Calculated properties

Crystal & Symmetry & System & Functional & Remark & net spin magnetization integrated over the cell [Bohr magnetons] & Maximum site-projected spin moment [Bohr magnetons] \\
\hline
chalcopyrite CuAlSe2 & I-42d & Ru substituting for Al, 1 in 10 & r2SCAN+D3(BJ)-ATM & - & 1 & 0.735 \\
RuPb3O6 & Cmc21 & neutral H interstitial, 40-atom cell & LDA & - & 7 & 0.934 \\
SrZnF$_{4}$ & C2/c & Lu$_{Sr}$ defect, 1 out of 4 & PBEsol & doubtful: the moment doesn't fit the electron count, so bands are partly filled on this k-mesh & 0.626 & 0.209 \\
Hf$_{2}$ZrTi$_{5}$N$_{8}$ & R3m & Cr$_{Ti}$ defect (site 4 of 5), 6.67% Cr-doped & PBEsol & doubtful & 1.983 & 1.816 \\